Calculations on an Al dopant on a Si site (site 1 of 2) in hR6-CaSi2 (1 in 16) with PBEsol yield a density of states within about 0.4 eV of the Fermi energy of 0.197 states/eV per atom. With PBE, we obtain for the TiGeSi(001) surface [C2/c] (10.9 Å film) a surface energy γ of 1.7 J m⁻². With LDA, we obtain for LiFeP [P4/nmm] a density of states within about 0.4 eV of the Fermi energy of 0.496 states/eV per atom. With PBE, we obtain for the MoCrCN(11-20) surface [P3m1] (5.6 Å film) (remark: doubtful) a mean NN distance of 1.948 Å, a distance between the top and bottom atomic planes of the slab of 4.098 Å and a minimum atomic pair distance r_min of 1.855 Å. With mBJ, we obtain for TiGeO4 [Cmmm] a calculated largest E_g near the Fermi energy of 2.496 eV and a calculated HOMO-LUMO energy gap ΔE_HL of 2.496 eV. Calculations on a sheet of TiBr3 [R-3] (2 layers) with r2SCAN yield a maximum site-projected spin moment of 0.849 μB. With optB86b-vdW, we obtain for FeS [Pnma] a calculated energy gap of 0.0 eV. Experimentally, FeS (phase not stated) has a band gap of 0.1 eV. With r²SCAN+SOC, we obtain for a Cd dopant on a Li site in AuLi2P [P6_3/mmc] (1 in 16) (remark: doubtful: it includes the strain energy of another functional's geometry) an energy of substitution of 2.2 eV. With PBEsol, we obtain for the Al4GeO8(001) surface [C2/m] (7.6 Å film) a surface energy γ of 1.5 J m⁻². With PBE, we obtain for the Al6MoTi(010) surface [C2/m] (9.5 Å film) a density of states within about 0.2 eV of the Fermi energy of 0.551 states/eV per atom. Calculations on an In dopant on a Si site (3-fold site) in Si2CGe [Pmn2_1] (25% In) with RPBE (remark: doubtful) yield a density of states within about 0.4 eV of the Fermi energy of 0.094 states/eV per atom. With PBEsol, we obtain for a neutral Si vacancy defect (next to 2 Mo, 6 Si, 2 Ti and 2 W) in MoWTi2Si4 [Pmm2] (32-atom cell) a density of states within about 0.4 eV of the Fermi energy of 0.549 states/eV per atom. Calculations on Li4Ag3NaS4 [P-43m] with PBE+D3(BJ) yield a V/N of 17 Å³ per atom. Calculations on a Ga dopant on an In site (site 1 of 2) in γ-InSe [R3m] (1 in 14) with PET-OMAD-S+D3(BJ) (machine-learned potential) yield an energy of substitution of -0.1 eV. Calculations on the MoGeSi(110) surface [I4mm] (11.5 Å film) with MACE-MPA-0 (machine-learned potential) yield a surface energy γ of 1.5 J m⁻². Calculations on Fe2CaP2 [I4/mmm] with vdW-DF yield a density of states within about 0.2 eV of the Fermi energy of 0.407 states/eV per atom.